Simulation summary

Calculations on the band of the bend of OH bonded to Si (mixed with the antisymmetric Si-O stretch of OH bonded to Si; motion of the slab's own bonds; the 2nd highest in wavenumber of 4 such; one mode per cell) at the reacting site before the step O-H* + HfCl4 → O-HfCl3* + HCl on amorphous SiO2 with a surface OH density of 4.1 nm⁻² (1.5 nm² supercell) with GGA-PBEsol (remark: not checked against measurements; one small patch, and a learned potential made the glass; rough, from few k-points) yield a total in-plane IR intensity per cell (both components added) of 27 km/mol.
Calculations on the band of the bend of SiH bonded to two C and Si (the higher in wavenumber of 2 such; one mode per cell) at the reacting site after the step C2H2(g) → C2H2* (at the two atoms of one dimer (bare Si and bare Si)) on otherwise H-covered 3C-SiC(001)-2×1 (1.5 nm² supercell) with rev-vdW-DF2 (remark: not checked against measurements; the product may have lower forms; less sure, as it couples to atoms that were held) yield an IR intensity per cell with the field normal to the surface of 0.0 km/mol.
With rev-vdW-DF2, we obtain for the band of the bend of OH bonded to two Hf (the higher in wavenumber of 2 such; 3 modes per cell) on HfO2(-111) (monoclinic, hydroxylated, terminal OH 2.3/nm², bridging OH 2.3/nm²) (1.3 nm² supercell) (remark: not checked against measurements) an IR intensity per cell with the field normal to the surface of 0.7 km/mol.
Calculations on the band of the rock of SiH3 bonded to Si (2 modes per cell) at the reacting site after the step Si2H6(g) → Si2H5* + H* (at two bonded surface atoms (bare Si and bare Si)) on otherwise hydrogen-terminated Si(110) surface (1.3 nm² supercell) with GGA-PBEsol (remark: not checked against measurements; the product may have lower forms; rough, from few k-points) yield a total in-plane IR intensity per cell (both components added) of 35 km/mol.
With HSE06-D3(BJ), we obtain for the band of the bend of NH bonded to two Si (the highest in wavenumber of 3 such; one mode per cell) at the reacting site after the step N-H* + SiMe3Cl → N-SiMe2Cl* + CH4 on β-Si3N4(0001) with 6.0 NH2 and 6.0 NH per nm² (1.5 nm² cell) (remark: not checked against measurements; the product may have lower forms) an IR intensity per cell with the field normal to the surface of 91 km/mol.
Calculations on the band of the symmetric Si-H stretch of SiH3 bonded to Si (2 modes per cell) at the reacting site after the step Si2H6(g) → SiH3* + SiH3* (at the two atoms of one dimer (bare Si and bare Si)) on (2×1)-reconstructed Si0.25Ge0.75(001) surface terminated with hydrogen except at the reaction site (2.5 nm² supercell) with r2SCAN+rVV10 (remark: not checked against measurements; this method's intensities are noisy on Si and Ge, and weak ones by twofold or more; the product may have lower forms) yield an IR intensity per cell with the field normal to the surface of 35 km/mol.
With rev-vdW-DF2, we obtain for the band of the wag of SiH2 bonded to two Ge (mixed with the bend of SiH bonded to Cl and two Ge; one mode per cell) at the reacting site before the step Cl* + H* → HCl(g) (with both atoms from the first of two neighbouring top atoms that aren't dimerised (SiH-Cl and SiH-H); each site atom also has an outer H) on otherwise H-covered Ge(001)-2×1, with its top layer of Si (2.6 nm² supercell) (remark: not checked against measurements) an IR intensity per cell with the field normal to the surface of 0.0 km/mol.
With r2SCAN+rVV10, we obtain for the band of the antisymmetric Ga-N stretch of NH bonded to three Ga (mixed with the skeletal bend at NH bonded to three Ga; skeletal bend at Ga bonded to three N and O; 11 modes per cell) on GaN(10-10) slab with a single H adsorbed on every top-layer N and a single OH on every top-layer Ga (1.0 nm² supercell) (remark: not checked against measurements; less sure, as it couples to atoms that were held) an IR intensity per cell with the field normal to the surface of 0.0 km/mol.
With rev-vdW-DF2, we obtain for the band of the bend of AsH bonded to Al and C (mixed with the skeletal bend at C bonded to As and three C; the lower in wavenumber of 2 such; one mode per cell) at the reacting site after the step AsH2C(CH3)3(g) → AsHC(CH3)3* + H* (at two bonded surface atoms (bare Al and bare As)) on clean AlAs(110) (1.4 nm² supercell) (remark: not checked against measurements; the product may have lower forms) an IR intensity per cell with the field normal to the surface of 0.8 km/mol.
With rev-vdW-DF2, we obtain for the band of the C-H stretch of CH3 bonded to Al and Si (one mode per cell) at the reacting site after the step SiMe3(NMe2) → SiMe3* + NMe2* on bare AlN(10-10) (0.9 nm² supercell) (remark: not checked against measurements; the product may have lower forms) an IR intensity per cell with the field normal to the surface of 0.6 km/mol.
Calculations on the band of the bend of CH bonded to two C and Hf (the 7th highest in wavenumber of 8 such; one mode per cell) at the reacting site after the step O-H* + Hf(MeCp)2Me(OMe) → O-Hf(MeCp)2(OMe)* + CH4 on hydroxylated α-Al2O3(0001), with 15.3 bridging OH per nm² (1.4 nm² cell) with rev-vdW-DF2 (remark: not checked against measurements; the product may have lower forms) yield an IR intensity per cell with the field normal to the surface of 9.1 km/mol.
With GGA-PBEsol, we obtain for the band of the rock of CH3 bonded to O (mixed with the up-and-down vibration of H bonded to three Ru; 2 modes per cell) at the reacting site before the step OMe* + H* → MeOH (earlier: MeOH dissociates at a bond to H) on clean Ru(0001) surface (1.0 nm² supercell) (remark: not checked against measurements) an IR intensity per cell with the field normal to the surface of 0.2 km/mol.